Calculated properties

[hybrid DFT (HSE06)] Mg3(BO3)2 (Pnnm): band strength A of the most intense infrared absorption with the HSE06 hybrid functional = 1914 km/mol per formula unit, total IR intensity per unit volume (HSE06) = 75.64 km/mol per Å³, strongest IR line intensity normalized to the sum of all IR intensities, calculated with HSE06 = 25 %, HSE06 maximum zone-center phonon frequency without the non-analytical term correction = 1349 cm^-1
[hybrid DFT (HSE06)] HfO2 (Pbca): band strength A of the most intense infrared absorption with the HSE06 hybrid functional = 679 km/mol per formula unit, total IR intensity per unit volume (HSE06) = 87.63 km/mol per Å³, strongest IR line intensity normalized to the sum of all IR intensities, calculated with HSE06 = 22 %, HSE06 maximum zone-center phonon frequency without the non-analytical term correction = 797 cm^-1; vs experiment: HfO2 (monoclinic, P21/c): highest zone-centre phonon = 774 cm⁻¹ (highest Raman-active mode, Raman spectroscopy)